Calculated properties

* double perovskite Sr2CaUO6: r2SCAN+rVV10 volume per atom 15 Å³/atom
* Cu4SnP10 (R3m): DFT (r2SCAN) volume per atom 18 Å³/atom
* Ag8Ir(BC4N4)7(CN)4 (P1): DFT (r2SCAN) volume per atom 18 Å³/atom
* tetragonal PbSnF4: rev-vdW-DF2 volume per atom 16 Å³/atom
* La2Pd4Al3 (Cmce): DFT (r2SCAN) volume per atom 19 Å³/atom
* r-BS: rev-vdW-DF2 volume per atom 14 Å³/atom
* CaInF5 (C2/c): DFT (r2SCAN) volume per atom 16 Å³/atom
* YCu2Ga3 (P6/mmm): r2SCAN+rVV10 volume per atom 16 Å³/atom
* Mg26PdSe27 (Fm-3m): B3LYP volume per atom 21 Å³/atom
* Ni2GaS3 (I-4m2): DFT (r2SCAN) volume per atom 17 Å³/atom
* CaAu2Ga (Pnma): DFT (r2SCAN) volume per atom 20 Å³/atom
* Y5Bi4Te (I4/m): r2SCAN+rVV10 volume per atom 31 Å³/atom
* RhNb9Se20 (P-1): r2SCAN+rVV10 volume per atom 22 Å³/atom
* Nd2SiI2 (R-3m): HSE06+D3 volume per atom 33 Å³/atom
* CsScP2S7 (C2): HSEsol volume per atom 26 Å³/atom
* Cd8Zn23MnTe32 (P-42m): r2SCAN+rVV10 volume per atom 30 Å³/atom